Relaxed structures from a DFT study of interstitial Cl at the 1/2⟨110⟩ 60° dislocation in Au (Fm-3m)

They can include metastable forms and reference structures, such as a clean host or a free molecule. Learned potentials proposed many of the starting structures, and made any amorphous part.

The defect in the perfect supercell (Au243Cl), relaxed in PBEsol with the first 33 atoms held:
244
Lattice="22.5026 0 1.4436 12.5015 21.2157 1.4436 0 0 8.6613" pbc="T T T"
Au 9.168 2.357 1.444
Au 5.834 4.715 1.444
Au 10.835 4.715 1.444
Au 8.334 4.715 2.887
Au 5.001 7.072 2.887
Au 15.002 7.072 2.887
Au 25.003 7.072 2.887
Au 21.669 9.429 2.887
Au 9.168 2.357 4.331
Au 5.834 4.715 4.331
Au 10.835 4.715 4.331
Au 19.169 9.429 4.331
Au 24.17 9.429 4.331
Au 20.836 11.787 4.331
Au 8.334 4.715 5.774
Au 5.001 7.072 5.774
Au 15.002 7.072 5.774
Au 25.003 7.072 5.774
Au 21.669 9.429 5.774
Au 9.168 2.357 7.218
Au 5.834 4.715 7.218
Au 10.835 4.715 7.218
Au 19.169 9.429 7.218
Au 24.17 9.429 7.218
Au 20.836 11.787 7.218
Au 8.334 4.715 8.661
Au 5.001 7.072 8.661
Au 15.002 7.072 8.661
Au 25.003 7.072 8.661
Au 21.669 9.429 8.661
Au 19.169 9.429 10.105
Au 24.17 9.429 10.105
Au 20.836 11.787 10.105
Au 0.106 0.149 0.022
Au 17.466 0.112 1.4
Au 4.196 2.371 1.45
Au 7.498 7.059 1.444
Au 12.503 7.057 1.448
Au 17.499 7.087 1.448
Au 9.167 9.398 1.449
Au 12.537 14.025 1.393
Au 2.561 0.018 1.456
Au 7.515 0.006 1.455
Au 12.497 0.007 1.458
Au 14.163 2.362 1.455
Au 19.169 2.413 1.464
Au 15.827 4.734 1.452
Au 14.176 9.41 1.451
Au 10.835 11.73 1.465
Au 15.842 11.782 1.454
Au 31.457 16.188 2.686
Au 28.21 18.855 2.845
Au 5.032 0.014 2.902
Au 10.007 0.005 2.896
Au 15.001 0.003 2.903
Au 19.995 0.027 2.902
Au 0.114 0.156 2.893
Au 1.713 2.421 2.896
Au 6.68 2.364 2.893
Au 11.664 2.361 2.892
Au 16.654 2.398 2.899
Au 21.666 2.418 2.898
Au 3.346 4.733 2.891
Au 13.333 4.71 2.893
Au 18.331 4.748 2.895
Au 23.34 4.745 2.893
Au 10 7.057 2.891
Au 20.004 7.087 2.89
Au 6.664 9.4 2.893
Au 11.673 9.396 2.895
Au 16.671 9.434 2.891
Au 26.659 9.412 2.889
Au 8.338 11.726 2.899
Au 13.351 11.746 2.898
Au 28.295 11.728 2.899
Au 18.34 11.783 2.892
Au 23.324 11.78 2.891
Au 29.899 13.999 2.913
Au 10.01 14.117 2.903
Au 15.004 14.142 2.898
Au 19.998 14.139 2.898
Au 24.974 14.13 2.898
Au 12.057 16.245 2.885
Au 16.718 16.498 2.901
Au 21.663 16.497 2.904
Au 26.616 16.483 2.916
Au 13.373 18.86 2.902
Au 18.368 18.865 2.901
Au 23.319 18.862 2.905
Au 7.517 0.007 4.339
Au 12.496 0.006 4.341
Au 4.186 2.369 4.344
Au 14.163 2.362 4.338
Au 19.17 2.414 4.334
Au 15.828 4.734 4.335
Au 20.837 4.747 4.341
Au 7.5 7.059 4.334
Au 12.505 7.057 4.335
Au 17.501 7.087 4.334
Au 22.505 7.085 4.334
Au 9.166 9.397 4.342
Au 14.177 9.409 4.334
Au 10.835 11.732 4.334
Au 15.841 11.783 4.337
Au 25.809 11.773 4.34
Au 17.508 14.137 4.339
Au 22.49 14.137 4.342
Au 27.444 14.127 4.348
Au 19.188 16.498 4.344
Au 24.139 16.495 4.349
Au 29.134 16.5 4.349
Au 15.891 18.877 4.336
Au 20.844 18.862 4.345
Au 25.789 18.862 4.349
Au 2.542 0.021 4.356
Au 17.47 0.117 4.41
Au 12.537 14.034 4.403
Au 14.294 16.505 4.405
Cl 32.505 17.679 4.369
Au 30.451 19.115 4.357
Au 11.659 16.511 5.739
Au 0 0 5.789
Au 5.034 0.01 5.786
Au 10.003 0.007 5.782
Au 14.97 0.025 5.798
Au 19.959 0.122 5.83
Au 1.672 2.364 5.783
Au 6.68 2.364 5.779
Au 11.661 2.365 5.777
Au 16.649 2.408 5.8
Au 21.676 2.404 5.799
Au 3.336 4.719 5.777
Au 13.332 4.713 5.777
Au 23.34 4.735 5.784
Au 18.329 4.751 5.78
Au 10.001 7.056 5.778
Au 20.003 7.087 5.778
Au 6.665 9.408 5.785
Au 11.677 9.392 5.78
Au 16.672 9.431 5.775
Au 26.657 9.411 5.779
Au 8.328 11.74 5.8
Au 13.357 11.738 5.795
Au 28.291 11.722 5.786
Au 18.343 11.78 5.775
Au 23.325 11.78 5.781
Au 10.043 14.029 5.821
Au 29.891 13.985 5.784
Au 15.034 14.121 5.795
Au 20.003 14.138 5.782
Au 24.972 14.131 5.793
Au 16.725 16.496 5.802
Au 21.665 16.498 5.79
Au 26.615 16.483 5.785
Au 13.462 18.857 5.824
Au 18.371 18.863 5.785
Au 23.319 18.863 5.788
Au 28.206 18.856 5.858
Au 31.423 16.181 6.011
Au 33.566 19.19 6.012
Au 2.541 0.021 7.219
Au 7.518 0.006 7.229
Au 12.48 0.016 7.23
Au 4.184 2.369 7.22
Au 14.149 2.374 7.227
Au 19.14 2.429 7.235
Au 15.825 4.737 7.224
Au 20.835 4.748 7.226
Au 7.498 7.059 7.22
Au 12.505 7.053 7.222
Au 17.499 7.091 7.222
Au 22.506 7.085 7.22
Au 9.169 9.396 7.226
Au 14.179 9.406 7.223
Au 10.864 11.715 7.228
Au 15.855 11.77 7.225
Au 25.819 11.775 7.232
Au 17.525 14.128 7.227
Au 22.488 14.138 7.23
Au 27.461 14.123 7.247
Au 12.532 14.152 7.23
Au 14.179 16.472 7.229
Au 19.195 16.498 7.23
Au 24.137 16.495 7.234
Au 30.843 18.849 7.192
Au 15.916 18.855 7.232
Au 20.846 18.863 7.231
Au 29.036 16.504 7.279
Au 25.78 18.864 7.253
Au 19.964 0.11 8.648
Au 10.044 14.027 8.64
Au 13.466 18.856 8.639
Au 5.032 0.012 8.669
Au 10.002 0.006 8.673
Au 14.971 0.024 8.667
Au 1.71 2.417 8.671
Au 6.679 2.364 8.664
Au 11.661 2.364 8.67
Au 16.647 2.407 8.662
Au 21.677 2.401 8.661
Au 3.346 4.732 8.663
Au 13.332 4.714 8.67
Au 23.34 4.735 8.663
Au 18.327 4.753 8.672
Au 10.001 7.056 8.665
Au 20.003 7.088 8.665
Au 6.664 9.411 8.664
Au 11.675 9.392 8.672
Au 16.672 9.431 8.668
Au 26.668 9.425 8.665
Au 8.328 11.744 8.662
Au 13.356 11.736 8.657
Au 18.343 11.779 8.668
Au 23.325 11.78 8.666
Au 28.332 11.78 8.673
Au 15.036 14.119 8.664
Au 20.003 14.137 8.673
Au 24.971 14.134 8.677
Au 30.005 14.144 8.677
Au 11.663 16.511 8.722
Au 16.729 16.495 8.658
Au 21.661 16.497 8.679
Au 26.59 16.505 8.684
Au 31.683 16.516 8.677
Au 33.327 18.843 8.678
Au 18.371 18.864 8.677
Au 23.312 18.861 8.678
Au 28.328 18.887 8.684
Au 29.975 21.208 8.68
Au 20.838 4.747 10.109
Au 22.504 7.085 10.106
Au 25.82 11.776 10.109
Au 17.509 14.138 10.117
Au 22.488 14.137 10.119
Au 27.465 14.124 10.11
Au 14.305 16.503 10.054
Au 19.189 16.497 10.121
Au 24.135 16.496 10.127
Au 29.049 16.502 10.094
Au 15.892 18.877 10.129
Au 20.843 18.861 10.12
Au 25.781 18.865 10.109
Au 30.85 18.848 10.176
Au 33.573 19.161 11.349
